With transition-state theory on r2SCAN+rVV10, we obtain for the reaction SiHCl3(g) → SiCl3* + H* (dissociative adsorption) at two top atoms that face each other across a trough (bare Si and bare Si) on H/Si(110) surface, H-covered everywhere but the reaction site (slab model with a 1.25 nm² lateral cell) (remark: this method missed its lab check on barriers) a log10 of the rate of crossing the barrier in s⁻¹ (from the gas at 1 Torr, per free site, 400 °C) of 2.3, a log10 of the rate of crossing the barrier in s⁻¹ (from the gas at 1 Torr, per free site, 600 °C) of 2.3, a log10 of the rate of crossing the barrier in s⁻¹ (from the gas at 1 Torr, per free site, 800 °C) of 2.4, a log10 of the rate of crossing the barrier in s⁻¹ (from the gas at 1 Torr, per free site, 1000 °C) of 2.4, a log10 of the rate constant of crossing the barrier in s⁻¹ (from the adsorbed state, 400 °C) of 11.1 and a log10 of the rate constant of crossing the barrier in s⁻¹ (from the adsorbed state, 600 °C) of 11.5.
Calculations on interstitial Ar in rhombohedral LaAlO3 [R-3c] (in the lowest form on its migration path) with PBEsol (remark: rough, as the host's stress is far from linear; a rival form or path lies close; not checked against measurements) yield a relaxation volume (charge 0) of 27.5 Å³.
With PBEsol at r2SCAN's lattice, we obtain for Cu on Ga's site next to Si on Ga's site in zinc-blende GaAs [F-43m] (charge -1, Cs symmetry, local vibrational mode: the 2nd highest of 3) a harmonic wavenumber (64-site cell, one k-point) of 355 cm-1.
Calculations on an In atom (with a share of the trapped electrons; neighbours O at 2.08, 2.11, 2.14 and 2.30 Å; nearest metal In at 2.86 Å; 1.54 Å from the defect) at an O vacancy (charge 0; the missing O was bonded to 4 In; nearest metals In at 1.5 Å, In at 1.9 Å, In at 2.4 Å, In at 2.6 Å and In at 3.7 Å) in a-InGaZnO (In:Ga:Zn = 10:1:1) with HSE06 on r2SCAN geometries (remark: such values missed their lab check, which had only other elements; a learned potential made the glass; includes a lasting rearrangement of the glass) yield a quadrupole coupling C_Q of ¹¹⁵In of -109 MHz and a field-gradient asymmetry η of 0.40.
Calculations on fluorinated monoclinic ZrO₂(001), with 7.5 bridging F per nm², after replacing 1.9 O per nm² by 2 F each (periodic surface cell, 1.07 nm² in area) with r2SCAN+rVV10 (remark: a rebuilt layer, which a real surface needn't reach) yield a shift of the vacuum level from the unmodified surface (against the potential deep in the slab) of 0.63 eV.
With r2SCAN+rVV10, we obtain for the reaction OH* + H2O2 → OOH* + H2O (surface group's replacement) on hydroxylated α-Al₂O₃(0001) slab carrying 15.3 bridging OH groups per square nanometre (simulation box cross-sectional area: 1.37 nm2) a theoretical gap of the thin slab with its surface states (before the step) of 4.98 eV and a theoretical gap of the thin slab with its surface states (at the transition state) of 4.16 eV.
With PBEsol ΔSCF on r2SCAN+rVV10 geometries, we obtain for a surface Co atom (bonded to 7 Si, and to Si of the adsorbate; 0.5 Å below the adsorbate-free surface's top heavy atom) beside intact adsorbed SiH3 on (111)-oriented CoSi₂ with a bare surface ending in the atomic planes Si, Co, Si (at a coverage of 0.91/nm²) (remark: its lab check passed, but had no case like this) a core-level Co 2p3/2 binding-energy shift (relative to the substrate's own line) of 0.14 eV.
With PBEsol on rescaled r2SCAN geometries, we obtain for I at a vacancy trap on the N sublattice of tetragonal Ti₂N [P4₂/mnm, No. 136] (I coordinated by 8 Ti + 3 N, Ti host atoms displaced from ideal positions, incl. vacancy formation energy, references: gaseous I2 for I, pure N for the removed atom) (remark: not checked against measurements) a solution energy (without zero-point energy) of 9.65 eV and a solution energy (with zero-point energy from r2SCAN) of 9.68 eV.
Calculations on Mn substituting for Al at the coincidence interface of Al3Sc(111) with Ta-terminated WC-type TaN(0001) (one solute atom per 0.87 nm², matched at 1:4 surface cells, rotated by 0°, TaN strained by -1.6% and -1.6%) with r2SCAN (remark: not checked against measurements; an idealized interface, with no sites tried inside the TaN) yield a segregation energy from a substitutional site in bulk Al3Sc (negative if bound) (most stable site) of 0.29 eV.
Calculations on a Bi-on-B substitution (BiB) in cubic BAs [F-43m, No. 216] (M_tot = 1 μ_B at q = +1, M_tot = 0 μ_B at q = 0) with r2SCAN (remark: such values missed their lab check) yield a relaxation energy (charge +1, from the geometry of charge 0) of 0.12 eV, a Huang Rhys factor (charge +1, from the geometry of charge 0) of 12, an effective phonon energy (charge +1, along the +1/0 configuration coordinate) of 10 meV, a relaxation energy (charge 0, from the geometry of charge +1) of 0.06 eV, a Huang Rhys factor (charge 0, from the geometry of charge +1) of 8.1 and an effective phonon energy (charge 0, along the +1/0 configuration coordinate) of 7 meV.
Calculations on an O atom (bonded to 1 In and 2 Ga; 3.64 Å from the defect) at interstitial H (charge -1; as a hydroxyl; nearest metals Ga at 2.5 Å, Ga at 2.5 Å, Ga at 2.5 Å, Ga at 2.6 Å and In at 2.8 Å) in amorphous indium-gallium oxide (1:2 In:Ga) with LAK on r2SCAN geometries (remark: such values missed their lab check; a learned potential made the glass; metals trap two of the electrons, and in HSE06 such forms are almost never as stable as charge +1; includes a lasting rearrangement of the glass) yield a quadrupole coupling C_Q of ¹⁷O of 3.97 MHz.
Calculations on the band of the symmetric C-H stretch of CH3 bonded to Si (3 modes per cell) at the reacting site before the step O-SiMe3* + GaMe3 → O-GaMe2* + SiMe4 (earlier: SiMe3(NMe2) binds at O-H and loses NMe2 as HNMe2) on α-cristobalite SiO₂(101) surface with 4.9 single silanol groups per nm² (computational cell 1.6 nm² in area) with rev-vdW-DF2 (remark: not checked against measurements) yield an infrared intensity (per cell, field normal to the surface) of 2.5 km/mol.
Calculations on a Zn atom (bonded to 3 O; to 4 O without the defect; 2.52 Å from the defect) at an O vacancy holding one H (charge +1; as H on metal; the missing O was bonded to 1 Ga and 3 Zn; nearest metals Ga at 1.9 Å, Zn at 2.0 Å, Zn at 2.5 Å, Zn at 2.6 Å and Zn at 3.5 Å) in amorphous Ga-Zn oxide (Ga:Zn = 1:2) with HSE06 on r2SCAN geometries (remark: such values missed their lab check; a learned potential made the glass) yield a quadrupole coupling C_Q of ⁶⁷Zn of 42.6 MHz.
Calculations on gaseous Mo(PH3) (name: (phosphine)molybdenum) with PBE0-D3(BJ)//ωB97X-D3(BJ) (remark: not checked against measurements) yield an anion vertical detachment energy (the anion is in loosely held pieces) of 0.45 eV.
Calculations on an isolated In adatom on clean Ta-terminated θ-TaN(0001) with rev-vdW-DF2 yield a distance to the nearest Ta atom (at the easiest hop's saddle) of 2.97 Å, a height above the clean surface's outermost atom (at the easiest hop's saddle) of 2.55 Å, a Bader charge (at the easiest hop's saddle) of 0.12 e and a magnitude of its Hirshfeld spin moment (at the easiest hop's saddle) of 0.00 μB.
Calculations on gaseous SbCl2(NEtMe) (name: dichloro(ethylmethylamido)antimony) with binary-encounter-Bethe (BEB) theory on Hartree-Fock orbitals with an ωB97M-V threshold (remark: this method missed its lab check) yield a peak total electron-impact ionization cross section of 20.2 Å².
With r2SCAN+rVV10, we obtain for the reaction B-O + CH3OH → B-OCH3 + H-O of one molecule with one B-O bond in BPSG (Si₂₈B₆P₄O₇₅ model, Si:B:P = 14:3:2) (at one 1.37 Å bond picked for a low transition state, with the attacked B bonded to 3 O, and the leaving O to 1 B and 1 Si at an angle of 125° to the bond, before the molecule comes) (remark: the glass is a bond-switching model) a Bader charge of the attacked B of 2.41 e and a Bader charge of the leaving O of -1.62 e.
With r2SCAN-D4/SMD//B3LYP-D4, we obtain for the aqueous cleavage of the Si-O bond of Si(OH)2F-OSi(OH)3 (a cluster model of SiO2) by H2F3⁻ (3 further explicit waters, etchant at 1 mol/L, associative path) (remark: this method missed its lab check) a log10 of the Eyring rate per bond in s⁻¹ (25 °C, 1 mol/L of etchant) of 7.0.
With RPBE ΔSCF on r2SCAN+rVV10 geometries, we obtain for a Co atom (bonded to 5 C, and to Cu of the surface; one of 2 alike) of intact adsorbed Co2(CO)8 on pristine Cu(111) (at a coverage of 1.14/nm²) (remark: its lab check passed, but had no case like this; its calibration, in a metal, may not carry over; at best metastable, as a reacted form is lower; less sure for a transition metal in a compound) a core-level Co 2p3/2 binding energy (from the Fermi level, calibrated to one measured line) of 779.61 eV.
With rev-vdW-DF2, we obtain for rhodium replacing one host atom in the outermost plane of the tungsten (100) surface (remark: this method missed its lab check on pure metals; a whole plane shifted sideways, so it may depend on the slab's size) a substitution energy (Rh taken from solid Rh, W returned to solid W) of -1.23 eV and a segregation energy (from the like site 4.6 Å deep, negative if this site is favored) of -1.91 eV.
Calculations on InAlP2 (P-4m2) with Mg on 12.5% of the In sites (1.4×10²¹ cm⁻³) (ordered alloy, periodic array of neutral dopants, at the undoped r2SCAN lattice, no spin-orbit coupling) with LAK on r2SCAN geometries (remark: the same calculation in HSE06 missed its lab check) yield an optical effective mass (undoped host with as many holes in rigid bands) of 0.733 m_e and a unscreened plasma energy (undoped host with as many holes in rigid bands) of 1.60 eV.
With HSE06 on r2SCAN geometries, we obtain for a Zn atom (with a share of the trapped electrons; neighbours O at 1.96, 2.01 and 2.01 Å; nearest metal Zn at 2.80 Å; 1.48 Å from the defect) at an O vacancy (charge 0; the missing O was bonded to 1 In and 3 Zn; nearest metals Zn at 1.5 Å, Zn at 1.5 Å, In at 2.1 Å, Zn at 2.5 Å and Zn at 3.0 Å) in amorphous indium-zinc oxide (1:3 In:Zn) (remark: such values missed their lab check; a learned potential made the glass; it may ionize in a larger cell; the sign means little, as η is near 1) a quadrupole coupling C_Q of ⁶⁷Zn of -9.5 MHz and a field-gradient asymmetry η of 0.87.
With LAK on r2SCAN geometries, we obtain for a Zn atom (bonded to 4 O; 3.54 Å from the defect) at an O vacancy (charge +2; the missing O was bonded to 2 In and 2 Zn; nearest metals In at 2.4 Å, In at 2.5 Å, Zn at 2.6 Å, Zn at 2.6 Å and Zn at 3.4 Å) in amorphous indium-zinc oxide (1:5 In:Zn) (remark: such values missed their lab check; a learned potential made the glass) a quadrupole coupling C_Q of ⁶⁷Zn of -16.5 MHz.
With r2SCAN+rVV10, we obtain for the reaction O-H* + AlMe3 → O-AlMe2* + CH4 (first ligand exchange) on monoclinic HfO₂(-111) with a hydroxylated surface: terminal OH 2.3 nm⁻², bridging OH 2.3 nm⁻², H₂O 2.3 nm⁻² (slab model with a 1.31 nm² lateral cell) (remark: not checked against measurements) a reaction energy (from the separated reactants to the separated products) of -3.05 eV, a reaction energy (from the separated reactants to the separated products, at the best site found) of -3.28 eV, a reaction energy (from the separated reactants to the adsorbed products, before desorption) of -3.35 eV and a desorption energy of the gaseous product of 0.30 eV.